At the r2SCAN meta-GGA level, a Zn atom (bonded to 5 O; 3.07 Å from the defect) at interstitial H (charge +1; as a hydroxyl; nearest metals Zn at 2.4 Å, In at 2.5 Å, Zn at 2.5 Å, In at 2.9 Å and Zn at 3.1 Å) in non-crystalline In-Zn oxide of metal composition In:Zn = 2:1 (remark: not checked against measurements; a learned potential made the glass; without the cell's charged background, about 0.2 eV higher per unit of positive charge; with the core hole its sign may differ) shows a Zn 1s XPS binding energy shift (initial-state approximation) referenced to the mean of all Zn sites in the defect-free film of -0.35 eV and an initial-state ΔBE(Zn 1s) vs. the same atom without the defect of 0.13 eV. According to r2SCAN meta-GGA, a Zn atom (bonded to 4 O; 3.44 Å from the defect) at an O vacancy holding two H (charge +2; as one H on metal and a hydroxyl; the missing O was bonded to 1 Ga and 3 Zn; nearest metals Ga at 1.7 Å, Zn at 2.1 Å, Zn at 2.1 Å, Zn at 2.3 Å and Zn at 3.4 Å) in non-crystalline Ga-Zn oxide of metal composition Ga:Zn = 1:5 (remark: not checked against measurements; a learned potential made the glass; without the cell's charged background, about 0.2 eV higher per unit of positive charge; with the core hole its sign may differ) has a Zn 1s XPS binding energy shift (initial-state approximation) referenced to the mean of all Zn sites in the defect-free film of -0.12 eV and an initial-state ΔBE(Zn 1s) vs. the same atom without the defect of 0.28 eV.